First-principles data

1. indium gallium antimonide In2GaSb3 in #44: LDA Debye temperature Θ_D from the average sound velocity 219.4 K
2. intermetallic TiCo2Hg in #225, on the lattice of TiCo2Sn: r2SCAN (remark: doubtful) Debye temperature Θ_D from the average sound velocity 334.5 K